First-principles data

With LDA, we obtain for Sn substituting for Al (site 2 of 2) in D022 VAl3 in I4/mmm (1 in 27) (remark: doubtful: the average over energy may be far from the value at the Fermi level itself, and can even change the other way) a density of states within about 0.4 eV of the Fermi level of 0.346 states/eV per atom.
With r²SCAN, we obtain for an Au-for-Ir substitution in hexagonal Ir₃Zr₅ in P6₃/mcm (8.33% Au substitution) a density of states within about 0.4 eV of the Fermi level of 0.834 states/eV per atom.
Calculations on a Sc-for-Ti substitution in tetragonal ordered Hf₀.₈Ti₀.₂C in I4/m (on 1 of 4 sublattice sites) with GGA-PBEsol yield a density of states within about 0.4 eV of the Fermi level of 0.162 states/eV per atom.
With LDA, we obtain for CoPtAl6 in Cm a density of states within about 0.4 eV of the Fermi level of 0.605 states/eV per atom, a spin polarisation near the Fermi level of -20.72 % and a largest spin moment on one atom of 0.830 μB.
With r²SCAN, we obtain for a vanadium-for-Cr substitution in tetragonal Cr₄Ga in I4/m (12.5% V substitution) (remark: doubtful: the average over energy may be far from the value at the Fermi level itself, and can even change the other way) a density of states within about 0.4 eV of the Fermi level of 0.684 states/eV per atom.
With mBEEF, we obtain for tetragonal Ba₄InO in I4₁/a a density of states within about 0.4 eV of the Fermi level of 0.882 states/eV per atom.
Calculations on a Ge-for-C substitution (site 1 of 2) in hexagonal C₃InTa₄ in P6₃/mmc (5.56% Ge substitution) with r²SCAN yield a density of states within about 0.4 eV of the Fermi level of 0.283 states/eV per atom.
Calculations on Lu substituting for La (site 2 of 2) in La3Pt2Ge4 in C2/m (11.1% Lu) with r²SCAN yield a density of states within about 0.4 eV of the Fermi level of 0.473 states/eV per atom.